{"compound": "H interstitial near the amorphous Al₂O₃/amorphous In₃GaZn₂O₈ interface", "system": "3.3 Å into the amorphous In3GaZn2O8 from interface 2, bonded to 1 O at charge +1, bonded to 1 In + 1 Zn at charge -1", "method": "HSE", "remark": "one site in one model; shallow levels aren't counted", "stable charge state across the a-In₃GaZn₂O₈ band gap [e]": 1}